Calculated properties

CsReBrCl3 (Ama2) | r2SCAN+rVV10 | ΔE(VB1–VB2) 0.00 eV